{"compound": "InGaZnO₄ in the amorphous phase", "system": "H atom (of a hydroxyl; nearest O at 0.981 and 1.98 Å; its O has Ga at 1.95 Å (which has 4 O), Ga at 2.07 Å (5 O), In at 2.53 Å (6 O)) at interstitial H (charge -1; as a hydroxyl; nearest metals Ga at 2.5 Å, Ga at 2.5 Å, Zn at 2.6 Å, Zn at 3.0 Å and In at 3.3 Å)", "method": "LAK on r2SCAN geometries", "remark": "such values missed their lab check, which had only other elements; a learned potential made the glass; it may ionize in a larger cell; metals trap two of the electrons, and in HSE06 such forms are almost never as stable as charge +1; includes a lasting rearrangement of the glass", "quadrupole coupling C_Q of ²H [MHz]": 0.250, "field-gradient asymmetry η": 0.10}